First-principles data

Ga-Zn-O in the amorphous phase (Ga:Zn at. ratio 1:1), O atom (bonded to 1 Ga and 2 Zn; 2.69 Å from the defect) at an O vacancy holding one H (charge -1; as H on metal; the missing O was bonded to 2 Ga and 1 Zn; nearest metals Ga at 1.4 Å, Ga at 2.0 Å, Zn at 2.0 Å, Ga at 3.3 Å and Ga at 3.5 Å) by r²SCAN (remark: such values missed their lab check; a learned potential made the glass; metals trap two of the electrons; includes a lasting rearrangement of the glass) => quadrupole coupling C_Q of ¹⁷O 4.71 MHz, field-gradient asymmetry η 0.83
Ir(111)-(2×2)-O (θ = 1/4, fcc sites), Si atom (bonded to 2 Cl, and to O and Ir of the surface) of intact adsorbed SiCl2, coverage 0.98 × 10¹⁴ cm⁻² by r2SCAN ΔSCF on r2SCAN+rVV10 geometries (remark: not checked against measurements; a bond of the surface opens) => core-level Si 2p3/2 binding-energy shift (relative to Si bonded to 2 Cl in gaseous SiCl2, after adding the adsorbate-free surface's work function) -2.84 eV, initial-state part of the Si 2p3/2 shift (relative to Si bonded to 2 Cl in gaseous SiCl2, after adding the adsorbate-free surface's work function) 0.25 eV, final-state (screening) part of the Si 2p3/2 shift (relative to Si bonded to 2 Cl in gaseous SiCl2, after adding the adsorbate-free surface's work function) -3.09 eV
H2O2 adsorbed on bare monoclinic HfO2(001), coverage 0.95 per nm², intact by rev-vdW-DF2//r2SCAN+rVV10 (remark: the surface is metastable, as it has a lower form; at best metastable, as a reacted form is lower in r2SCAN+rVV10; a bond of the surface opens) => adsorption energy (negative if bound) -1.52 eV
anatase TiO₂(001) hydroxylated to 4.7 terminal OH groups/nm², N atom (in C10H31N5Ta; bonded to 2 C and Ta; one of 4 alike) of reacted Ta(NMe2)5 (turned into C10H31N5Ta (with H from the slab, on O)), coverage 0.78 × 10¹⁴ cm⁻² by r2SCAN+rVV10 (remark: the real surface's full reconstruction is left out; other products may be lower) => bond length N-C 1.45 Å, bond length N-Ta 2.02 Å, height above the adsorbate-free surface's top heavy atom 4.5 Å